First-principles data

We ran r²SCAN on the (001) facet of Ca3CrN3 (Cmcm) (10.0 Å thick film) and found that its specific surface energy is 0.84 J/m^2.

We ran mBEEF on the (010) facet of F8MgY2 (C2/m) (10.5 Å thick film) (remark: doubtful: it includes the strain energy of another functional's geometry) and found that its specific surface energy is 0.71 J/m^2.

When the (110) surface of MgNiSi (Pnma) (10.1 Å film) is calculated with LDA (remark: doubtful: it includes the strain energy of another functional's geometry), the specific surface energy is 1.91 J/m^2.

We ran PBEsol on the (11-20) facet of C2TaW (P-6m2) (7.4 Å thick film) and found that its specific surface energy is 3.46 J/m^2.

When the (110) facet of GaHf5Mn4 (P4/mmm) (6.7 Å thick film) is calculated with BLYP (remark: doubtful: it includes the strain energy of another functional's geometry), the specific surface energy is 1.52 J/m^2.

We ran r2SCAN+rVV10 on the (11-20) surface of KIrF6 (R-3m) (3.8 Å film) and found that its specific surface energy is 0.19 J/m^2.

When the (010) facet of AsRhS (Pmn2_1) (9.4 Å thick film) is calculated with r2SCAN+SOC, the specific surface energy is 1.90 J/m^2.

When the (100) surface of SrRuIrGa2 (I-4m2) (12.7 Å film) is calculated with HSE03 (remark: doubtful: it includes the strain energy of another functional's geometry), the specific surface energy is 1.46 J/m^2.

When the (110) facet of Sn5Te6 (C2/m) (6.2 Å thick film) is calculated with PBEsol, the specific surface energy is 0.25 J/m^2.

We ran r²SCAN on the (11-20) facet of AuPd2Pt (R-3m) (11.1 Å thick film) and found that its specific surface energy is 1.66 J/m^2.

We ran SOGGA on the (110) surface of NiSe2 (I41/amd) (9.7 Å film) (remark: doubtful: it includes the strain energy of another functional's geometry) and found that its specific surface energy is 0.49 J/m^2.

We ran vdW-DF-cx on the (100) facet of RbSb (P2_12_12_1) (10.8 Å thick film) (remark: doubtful: it includes the strain energy of another functional's geometry) and found that its specific surface energy is 0.43 J/m^2.

When the (001) facet of Ag2RaSe4Si (I222) (4.2 Å thick film) is calculated with PBEsol, the specific surface energy is 0.34 J/m^2.

When the (100) facet of Al3Ti2 (I4/mmm) (4.2 Å thick film) is calculated with HSE06 (remark: doubtful: it includes the strain energy of another functional's geometry), the specific surface energy is 1.68 J/m^2.

When the (010) facet of S3SbY (P2_1/m) (6.1 Å thick film) is calculated with PBEsol, the specific surface energy is 0.67 J/m^2.

We ran MACE-MPA-0 (machine-learned potential) on the (100) facet of MoTaW (Fmm2) (4.8 Å thick film) and found that its specific surface energy is 3.51 J/m^2.

When the (001) surface of MgIn8 (I4/mmm) (7.3 Å film) is calculated with BEEF-vdW, the specific surface energy is 0.33 J/m^2.

We ran PET-OMat-S (machine-learned potential) on the (111) surface of Ti6Ga2C (Fm-3m) (14.0 Å film) and found that its specific surface energy is 1.67 J/m^2.

When the (110) surface of Pt5Cu (C2/m) (8.0 Å film) is calculated with HSE06 (remark: doubtful: it includes the strain energy of another functional's geometry), the specific surface energy is 1.97 J/m^2.

We ran LDA on the (10-10) facet of Ta2Zr (P6_3/mmc) (9.6 Å thick film) (remark: doubtful: it includes the strain energy of another functional's geometry) and found that its specific surface energy is 2.43 J/m^2.

We ran r²SCAN on the (110) facet of CoRh (I4_1/amd) (5.1 Å thick film) and found that its specific surface energy is 2.28 J/m^2.

We ran PBEsol on the (110) facet of AgInIrMg (F-43m) (4.6 Å thick film) and found that its specific surface energy is 1.10 J/m^2.

When the (11-20) facet of Au2Cu3InSn6 (R-3) (11.2 Å thick film) is calculated with PET-OMat-S (machine-learned potential), the specific surface energy is 0.49 J/m^2.

When the (010) surface of BaPb4Se5 (Immm) (12.4 Å film) is calculated with r²SCAN, the specific surface energy is 0.21 J/m^2.

When the (100) facet of InPd3 (Pmmn) (4.6 Å thick film) is calculated with r2SCAN+SOC, the specific surface energy is 1.31 J/m^2.

When the (001) surface of Co6Cu (C2/m) (14.7 Å film) is calculated with MEAM (force field), the specific surface energy is 2.12 J/m^2.

We ran HSE06 on the (110) facet of CN2NbTi2 (I4mm) (4.3 Å thick film) (remark: doubtful: it includes the strain energy of another functional's geometry) and found that its specific surface energy is 1.54 J/m^2.

When the (11-20) surface of InNiO3 (R3c) (5.2 Å film) is calculated with PET-OMat-S (machine-learned potential), the specific surface energy is 0.94 J/m^2.

When the (11-20) facet of GaIn4Se2Te3 (R-3m) (4.2 Å thick film) is calculated with HSE06 (remark: doubtful: it includes the strain energy of another functional's geometry), the specific surface energy is 0.08 J/m^2.

We ran BLYP on the (0001) facet of Au2CuZn4 (R-3m) (13.6 Å thick film) (remark: doubtful: it includes the strain energy of another functional's geometry) and found that its specific surface energy is 0.49 J/m^2.

When the (001) facet of At4Ba4Pb (C2/m) (10.6 Å thick film) is calculated with PET-MAD-S 1.6 (machine-learned potential), the specific surface energy is 0.08 J/m^2.

We ran BEEF-vdW on the (001) facet of FeCr2S4 (iron thiochromite) (C2/m) (15.3 Å thick film) (remark: doubtful: it includes the strain energy of another functional's geometry) and found that its specific surface energy is 1.56 J/m^2.